Simulation summary

| compound | case | method | remark | d_min(O–Mo) [angstrom] | longest O–Mo bond length [angstrom] | length of the O-W bond to the adsorbed species [angstrom] |
|---|---|---|---|---|---|---|
| O-covered Mo(110) (0.50 ML, threefold sites, 2×1) | surface O atom (bonded to 3 Mo, and to W of the adsorbate; 0.1 Å above the adsorbate-free surface's top heavy atom) beside reacted W(CO)6 (split into C5O5W (on Mo and O) and CO (on Mo)), θ = 0.89 nm⁻² | r2SCAN+rVV10 | other products may be lower | 2.07 | 2.12 | 2.18 |